{"formula": "otherwise clean Si(001)-2×1 with one Ge atom in the nearest top site of the same kind that isn't bonded to the site", "case": "reaction PH2* → PH* + H* (decomposition of an adsorbed fragment; the group's H moves to a surface Si atom that is two bonds from its site, and its P atom bonds to a surface Ge atom that is two bonds from its site) at the two atoms of one dimer (Si-PH2 and Si-H), 2.36 nm² surface cell", "xc": "transition-state theory on RPBE//r2SCAN+rVV10", "remark": "r2SCAN+rVV10 missed its lab check on barriers; a bare dimer is flat rather than buckled in some state; a spin crossing wasn't calculated", "log k (base 10, s⁻¹), 400 °C": 5.7, "log k (base 10, s⁻¹), 600 °C": 7.3, "log k (base 10, s⁻¹), 800 °C": 8.3, "log k (base 10, s⁻¹), 1000 °C": 9.0}
{"formula": "α-cristobalite SiO₂(101) with 4.9 Q3 silanols (single Si-OH) per nm²", "case": "reaction O-AlMe(OiPr)* → O-AlHMe* + Me2C=O (β-hydride elimination; following O-H* + AlMe2(OiPr) → O-AlMe(OiPr)* + CH4; the grafted Al is bonded to one O and one OH of the surface), 1.63 nm² surface cell", "xc": "transition-state theory on RPBE//r2SCAN+rVV10", "remark": "not checked against measurements; a higher saddle may lie on the way; the products lie above the transition state", "log k (base 10, s⁻¹), 100 °C": -13.0, "log k (base 10, s⁻¹), 200 °C": -7.4, "log k (base 10, s⁻¹), 300 °C": -3.7, "log k (base 10, s⁻¹), 400 °C": -1.1}
{"formula": "H-covered Si(111) with one adatom bound to each topmost Si", "case": "etch step (*Si)GeH(OH)2 → *Si(OH) + GeH(OH)(g) (GeH(OH) leaving), 1.15 nm² surface cell", "xc": "transition-state theory on HSE06-D3(BJ)//r2SCAN+rVV10 with a ωB97M-V cluster correction", "remark": "r2SCAN+rVV10 missed its lab check on barriers", "log10 of the first-order rate constant (s⁻¹) for crossing the reaction barrier at 25 °C": -7.7, "log10 of the first-order rate constant (s⁻¹) for crossing the reaction barrier at 250 °C": 1.0, "log10 of the first-order rate constant (s⁻¹) for crossing the reaction barrier at 600 °C": 5.6}
{"formula": "H-covered Ge(110) surface, apart from the reacting sites", "case": "reaction Si2H5* → SiH* + SiH4(g) (elimination from an adsorbed fragment; the group's SiH3 leaves with one of its own H atoms) at two bonded surface atoms (Ge-Si2H5 and Ge-H), 1.36 nm² surface cell", "xc": "transition-state theory on r2SCAN+rVV10", "remark": "not checked against measurements; the products lie above the transition state", "log k (base 10, s⁻¹), 300 °C": -2.3, "log k (base 10, s⁻¹), 400 °C": 0.0, "log k (base 10, s⁻¹), 500 °C": 1.7}